Computed values

compound	case	theory	remark	lower bound of log10 of the TiN(100)-to-SiO2 uptake-rate ratio at 150 °C	log10 of the TiN(100)/SiO2 uptake rate ratio, upper limit, at 150 °C
clean TiN(100) versus amorphous SiO2 with a surface OH density of 4.1 per nm²	initial uptake of bis(cyclopentadienyl)ruthenium after the inhibitor acetic acid (100 Pa; a layer with a one-molecule gap in each cell wherever it stays), partial pressure of the precursor: 10 Pa	transition-state theory on optB88-vdW//r²SCAN+rVV10 (no better than guessing on published processes)	r2SCAN+rVV10 missed its lab check on sticking probabilities; first steps on ideal surfaces, not a film's selectivity; one patch of a glass that a learned potential made; the limits are for a further step that takes 1 s or no time; the slab has a lower form; this approach missed its lab check on selectivity; uptake on TiN(100) is rough	12.7	20.7